Calculated properties

Task: estimate the r²SCAN result for an O atom (bonded to 1 In and 2 Ga; 3.01 Å from the defect) at an O vacancy holding one H (charge +1; as H on metal; the missing O was bonded to 1 In, 1 Ga and 2 Zn; nearest metals Ga at 1.9 Å, Zn at 2.4 Å, Zn at 2.5 Å, In at 2.8 Å and Ga at 3.3 Å) in a-InGaZnO4 (cooling rate 270 K/ps) (remark: not checked against measurements; a learned potential made the glass; without the cell's charged background, about 0.2 eV higher per unit of positive charge; with the core hole its sign may differ).
Answer: O 1s binding energy shift without final-state effects, relative to the O average in the defect-free film 0.22 eV and O 1s BE shift (initial state only, same atom, defective minus pristine) -0.07 eV